Simulation summary

[Ru(C6H18N4)(H2O)2]³⁺ dissolved in water, octahedral, doublet, ligand bound by 4 amine N; ligand, in any protonation state: triethylenetetramine; B3LYP-D4/C-PCM with no outer waters; shortest Ru–N bond length to the ligand's amine N donors: 2.076 Å; longest ruthenium–amine N bond length: 2.119 Å; distance between ruthenium and the coordinated water oxygen: 2.111 Å